Computed values

PBE gives IrNiGe2(100) in Pmn2_1 (3.6 Å slab) a work function of 4.66 eV.
PBE predicts that TiGeSi2C2Sn2 in P3m1 has a magnetic moment of 0.29 μB/atom.